Computed values

* ordered MgSn<sub>0.5</sub>Ge<sub>0.5</sub>O<sub>3</sub> [R3]: LDA average electron effective mass 0.33 m_e
* PbSnGe<sub>3</sub>SiN<sub>8</sub> [Pm]: optB88-vdW average electron effective mass 0.22 m_e
* RuO<sub>4</sub> [C2/c]: r2SCAN+rVV10 average electron effective mass 2.34 m_e
* SnSi<sub>6</sub>C<sub>7</sub> [R3m], ε_[11-20] = +3%, uniaxial: GFN1-xTB (tight binding) average electron effective mass 0.66 m_e
* SiC [P3m1], +1% uniaxial strain along [0001]: GFN1-xTB (tight binding) average electron effective mass 0.61 m_e; vs experimental value: unstrained SiC (α, wurtzite, P63mc): electron mass 0.6 m_e
* ordered W<sub>0.5</sub>Mo<sub>0.5</sub>SSe [Pm], +3% equibiaxial strain in (001): r2SCAN (remark: doubtful) average electron effective mass 0.53 m_e
* ordered Mo<sub>0.5</sub>W<sub>0.5</sub>O<sub>3</sub> [P4mm], -1.2% equibiaxial strain in (110): WC (remark: doubtful: the gap is so narrow that the bands may be inverted) average electron effective mass 0.39 m_e
* SnPbZrTiO6 [Imm2]: r2SCAN (remark: doubtful) average electron effective mass 1.04 m_e
* Se3Cl2 [P21/c], +1.2% uniaxial strain along [100]: SCAN average electron effective mass 0.95 m_e
* CsRbPdIBr5 [Imm2]: LDA (remark: doubtful: the gap is so narrow that the bands may be inverted) average electron effective mass 0.44 m_e
* Sr2MgB2S6 [C2/m]: PBEsol average electron effective mass 0.80 m_e
* ordered Cd<sub>0.5</sub>Zn<sub>0.5</sub>S<sub>0.5</sub>Se<sub>0.5</sub> [P3m1]: PBE+D3(BJ) average electron effective mass 0.11 m_e
* SnMgO<sub>3</sub> [Pnma]: PBE average electron effective mass 0.28 m_e
* ordered WS<sub>1.75</sub>Se<sub>0.25</sub> [Pm], ε_[010] = +1%, uniaxial: rev-vdW-DF2 (remark: doubtful) average electron effective mass 0.63 m_e
* ordered CsSnCl<sub>1.5</sub>Br<sub>1.5</sub> [P-4m2]: PBEsol average electron effective mass 0.09 m_e
* ZrSi<sub>7</sub>C<sub>8</sub> [P3m1]: PBEsol average electron effective mass 1.03 m_e